First-principles data

- As2Sb2SeTe5 in Cm: PBE+D3(BJ) mean distance from the As site to its 5 nearest neighbours 2.881 Å